Calculated properties

Within DFT (PBEsol), Si migration by the vacancy mechanism in wurtzite GaN (P63mc) (path: the lowest for long-range travel within one plane, on Ga's site, paired with a vacancy of Ga, charge -2) (remark: not checked against measurements) is found to have an Em of 3.18 eV.

the aluminum vacancy on the aluminum-terminated (100) face of NiAl in the CsCl structure (bulk-truncated surface, most stable termination) was studied in RPBE (remark: the same calculation in r2SCAN missed its lab check on pure metals' adatoms; this ideal face wouldn't be stable in equilibrium), where its activation energy for migration equals 0.76 eV.

Ge hopping between interstitial positions in cubic GaAs (path: the lowest for long-range travel, charge +2) was studied in DFT (PBEsol), where its Em equals 1.41 eV.

Within optB86b-vdW on r²SCAN geometries, vacancy-mediated migration of Cu in zirconium carbide ZrC (Fm-3m, cubic) (substituting for Zr, as a complex with a vacant Zr site) (remark: not checked against measurements; a lower path may be missing; activation energies built on it missed their lab check) is found to have an Em (3D) of 4.29 eV and a peak energy of the highest impurity–vacancy exchange step, measured from the most strongly bound impurity–vacancy pair of 2.07 eV.

Within r2SCAN meta-GGA, diffusion of the Si vacancy along the Σ11 (113)[1-10] symmetric tilt grain boundary in fluorite NiSi2 (remark: not checked against measurements) is found to have a migration barrier Em, [1-10] direction of 0.62 eV, a migration barrier Em, [33-2] direction of 2.05 eV, a lowest-direction migration energy relative to bulk of -0.76 eV and a migration barrier in the easiest direction minus the bulk's, plus the segregation energy of -1.08 eV.

Within PBEsol on r²SCAN geometries, Ti hopping between interstitial positions in molybdenum nitride MoN (Pnma, orthorhombic) (cell edges ordered b < c < a) (remark: not checked against measurements; the perfect host can distort, which makes this less sure) is found to have an activation energy for migration in the [100] direction of 1.45 eV, an Em (3D) of 2.36 eV and a solution energy at the highest saddle point, relative to bulk Ti of 7.03 eV.

Within r2SCAN meta-GGA, Cu_ad on fcc Cu(311) (bigger slab supercell, 165 atomic sites, without reconstruction) (remark: this method missed its lab check) is found to have a hopping barrier along [0-11] of 0.35 eV and an Em (⊥ [0-11]) of 0.97 eV.

Within RPBE, an Ir vacancy in the (210) surface of fcc Ir (unreconstructed surface) (remark: the same calculation in r2SCAN missed its lab check on pure metals' adatoms; this ideal face wouldn't be stable in equilibrium) is found to have a hopping barrier along [001] of 1.27 eV and an Em (⊥ [001]) of 1.32 eV.

Within HSE06 hybrid DFT, Na hopping between interstitial positions in BN (F-43m, cubic) (path: the lowest for long-range travel, charge +1) (remark: not checked against measurements) is found to have an Em of 1.96 eV, a ΔVm (> 0 if the migration barrier rises under compression) of 3.5 Å^3, a dE_m/dε for in-plane biaxial strain, (001) plane (ε > 0 in tension) of -138 meV/%, a minimum strain derivative of the migration barrier over orientations, uniaxial stress along [110] (tensile strain positive) of -214 meV/% and a maximum strain derivative of the migration barrier over orientations, uniaxial stress along [110] (tensile strain positive) of 76 meV/%.

Vacancy-mediated migration of W in iridium oxide IrO2 (P42/mnm, tetragonal) (substituting for Ir, as a complex with a vacant Ir site) was studied in HSE06 on r²SCAN geometries (remark: not checked against measurements; a lower path may be missing; a hybrid on so coarse a k-mesh is unreliable in a metal; activation energies built on it missed their lab check), where its activation energy for migration in the [001] direction equals 1.81 eV.

Within RPBE on r²SCAN geometries, vacancy-mediated migration of Cu in hafnium carbide HfC (Fm-3m, cubic) (substituting for Hf, as a complex with a vacant Hf site) (remark: not checked against measurements; a lower path may be missing; activation energies built on it missed their lab check) is found to have an Em (3D) of 4.87 eV and a peak energy of the highest impurity–vacancy exchange step, measured from the most strongly bound impurity–vacancy pair of 4.00 eV.

Br hopping between interstitial positions in sapphire (Al2O3) (path: the lowest for long-range travel, charge -1) was studied in HSE06 hybrid DFT (remark: not checked against measurements), where its Em equals 1.51 eV, its ΔVm (> 0 if the migration barrier rises under compression) equals -2.5 Å^3, its dE_m/dε for in-plane biaxial strain, (001) plane (ε > 0 in tension) equals 28 meV/%, its minimum strain derivative of the migration barrier over orientations, uniaxial stress along [100] (tensile strain positive) equals -12 meV/% and its maximum strain derivative of the migration barrier over orientations, uniaxial stress along [100] (tensile strain positive) equals 41 meV/%.

a surface Ca vacancy on R-3m CaSi2(10-11) with Ca/Si termination (bulk-truncated surface, most stable termination) was studied in DFT (PBEsol) (remark: the same calculation in r2SCAN missed its lab check on pure metals' adatoms; a lower path may exist; this ideal face wouldn't be stable in equilibrium), where its Em (⊥ [010]) equals 2.22 eV and its total activation energy of diffusion (E_form + E_mig), direction perpendicular to [010], stoichiometric crystal at 300 °C equals 2.45 eV.

Within DFT (PBEsol), B migration by the interstitial mechanism in rock-salt TaC (Fm-3m) (path: the lowest for long-range travel) (remark: not checked against measurements) is found to have an Em of 1.49 eV.

Within DFT (PBEsol), interstitial Hf in HfAl (Cmcm) (remark: the same calculation in r2SCAN missed its lab check on diffusion in compounds; its lowest form is Hf on Al's site plus Al interstitial) is found to have an activation energy for migration along [100] of 1.53 eV, a sum of defect formation energy and migration barrier along a, stoichiometric crystal at 300 °C of 5.31 eV, a saddle-point energy relative to the unreconstructed defect, along a of 1.37 eV, a migration energy along the c axis of 1.20 eV, an Ea of diffusion along [001], formation energy included, stoichiometric material at 300 °C of 4.98 eV and a migration energy along c, referenced to the lowest-energy metastable state on the migration path of 1.04 eV.

Within optB86b-vdW on r²SCAN geometries, Li migration by the interstitial mechanism in NiSi (Pnma) (axes b < a < c) (remark: not checked against measurements) is found to have an activation energy for migration in the [010] direction of 1.30 eV, a migration barrier within the (100) plane of 1.35 eV, an Em (3D) of 1.52 eV and a solution energy at the highest saddle point, relative to bulk Li of 2.78 eV.

Vacancy-mediated migration of Ru in Zr (P63/mmc, hexagonal) (substituting for Zr, as a complex with a vacant Zr site) was studied in optB86b-vdW on r²SCAN geometries (remark: not checked against measurements), where its migration barrier within the (001) plane equals 0.91 eV, its peak energy of the highest impurity–vacancy exchange step, measured from the most strongly bound impurity–vacancy pair equals 0.91 eV and its solute–vacancy binding energy (positive = attractive) equals 0.28 eV.

Within r2SCAN meta-GGA, the vacancy left by removing one Hf atom from the Hf/Si-terminated (001) surface of FeB-type HfSi (bulk-truncated surface, most stable termination) (remark: this method missed its lab check on pure metals' adatoms; a lower path may exist; uses lower magnetic states in which it wasn't relaxed; this ideal face wouldn't be stable in equilibrium) is found to have an Em (⊥ [010]) of 3.64 eV and a total activation energy of diffusion (E_form + E_mig), direction perpendicular to [010], stoichiometric crystal at 300 °C of 4.35 eV.

Within RPBE, the Al adatom on the Al/Lu-terminated L1_2 Al3Lu(111) surface (unreconstructed surface) (remark: the same calculation in r2SCAN missed its lab check on pure metals' adatoms; this ideal face wouldn't be stable in equilibrium) is found to have an activation energy for migration of 0.73 eV.

Within RPBE, the Ru vacancy on Ru/Si-terminated Pnma Ru2Si(100) (ideal cut, lowest-energy termination) (remark: the same calculation in r2SCAN missed its lab check on pure metals' adatoms; a lower form of the defect may exist; may depend on the cell's size; may include the magnetism of the slab's underside; uses lower magnetic states in which it wasn't relaxed; this ideal face wouldn't be stable in equilibrium) is found to have a hopping barrier along [010] of 0.22 eV.

Within r2SCAN meta-GGA, diffusion of the Si self-interstitial along the coincidence interface of tetragonal MoSi2(110) with Ti-terminated TiN(111) (surface cell ratio 4:9, misorientation 0.1°, ε1 = 0.9% and ε2 = 0.6% in TiN) (remark: this method missed its lab check; an idealized interface; may depend on the cell's width) is found to have a migration barrier Em, [-111] direction of 1.17 eV, a migration barrier in the plane, perpendicular to [-111] of 1.17 eV, a lowest-direction migration energy relative to bulk of 0.75 eV and a migration barrier in the easiest direction minus the bulk's, plus the segregation energy of -1.63 eV.

Within r2SCAN meta-GGA, vacancy-mediated C diffusion on the O sublattice in hexagonal La2O3 (P-3m1, trigonal) (path: the lowest for long-range travel within one plane, charge 0) (remark: not checked against measurements) is found to have an Em of 0.93 eV.

Within r2SCAN meta-GGA, Ag hopping between interstitial positions in monoclinic ZrO2 (path: the lowest for long-range travel, charge +1) (remark: not checked against measurements) is found to have an Em of 2.36 eV.

Vacancy-mediated S diffusion on the O sublattice in low quartz (SiO2) (path: the lowest for long-range travel along one line, charge 0) was studied in HSE06 hybrid DFT (remark: not checked against measurements), where its Em equals 5.08 eV.

Sn hopping between interstitial positions in zinc-blende SiGe (an ordered alloy, path: the lowest for long-range travel, charge 0) was studied in HSE06 hybrid DFT (remark: not checked against measurements), where its Em equals 1.18 eV.

diffusion of the Al vacancy along the coincidence interface of Al3Sc(111) with Ti-terminated TiN(111) (surface cell ratio 1:4, misorientation 0°, ε1 = -3.4% and ε2 = -3.4% in TiN) was studied in DFT (PBEsol) (remark: the same calculation in r2SCAN missed its lab check; an idealized interface), where its migration barrier Em, [10-1] direction equals 1.09 eV, its migration barrier Em, [-12-1] direction equals 1.09 eV, its lowest-direction migration energy relative to bulk equals 0.10 eV and its migration barrier in the easiest direction minus the bulk's, plus the segregation energy equals 0.27 eV.

Vacancy-mediated As diffusion on the P sublattice in ZB InP (path: the lowest for long-range travel, charge +1) was studied in r2SCAN meta-GGA, where its Em equals 2.41 eV.

Vacancy-mediated Ti self-diffusion in titanium nitride Ti2N (P42/mnm, tetragonal) (self-diffusion) was studied in optB86b-vdW on r²SCAN geometries (remark: not checked against measurements; activation energies built on it missed their lab check), where its Em (3D) equals 2.28 eV.

Within r2SCAN meta-GGA, diffusion of the Al vacancy along the Σ3 (112)[1-10] symmetric tilt grain boundary in CsCl-type IrAl (remark: not checked against measurements) is found to have a migration barrier Em, [1-10] direction of 2.05 eV, a migration barrier Em, [11-1] direction of 2.71 eV, a lowest-direction migration energy relative to bulk of -0.46 eV and a migration barrier in the easiest direction minus the bulk's, plus the segregation energy of -0.09 eV.

Within PBEsol on r²SCAN geometries, vacancy-mediated migration of Cu in molybdenum nitride Mo2N (I41/amd, tetragonal) (substituting for Mo, as a complex with a vacant Mo site) (remark: not checked against measurements; the host's order may not be its lowest; the perfect host can distort, which makes this less sure; activation energies built on it missed their lab check) is found to have an Em (3D) of 2.77 eV and a peak energy of the highest impurity–vacancy exchange step, measured from the most strongly bound impurity–vacancy pair of 0.08 eV.

Within HSE06 on r²SCAN geometries, vacancy-mediated migration of Cu in titanium aluminum carbide Ti2AlC (P63/mmc, hexagonal) (substituting for Al, as a complex with a vacant Al site) (remark: not checked against measurements; a hybrid on so coarse a k-mesh is unreliable in a metal; activation energies built on it missed their lab check) is found to have a migration barrier within the (001) plane of 0.99 eV.

Within RPBE, the Ti vacancy on Si-terminated C49 TiSi2(021) (unreconstructed surface) (remark: the same calculation in r2SCAN missed its lab check on pure metals' adatoms; its lowest form is Si vacancy plus Ti vacancy plus Si adatom; a lower path may exist; another, rearranged cut of this plane is lower; this ideal face wouldn't be stable in equilibrium) is found to have a hopping barrier along [100] of 2.38 eV, a diffusion activation energy Q = E_f + Em along [100], stoichiometric crystal at 300 °C of 2.98 eV, an ETS − E(lowest metastable state) on the migration path along [100] of 1.81 eV, an energy difference ΔE (saddle point minus unreconstructed defect) for the [100] migration path of 1.84 eV, an Em (⊥ [100]) of 2.86 eV and a total activation energy of diffusion (E_form + E_mig), direction perpendicular to [100], stoichiometric crystal at 300 °C of 3.46 eV.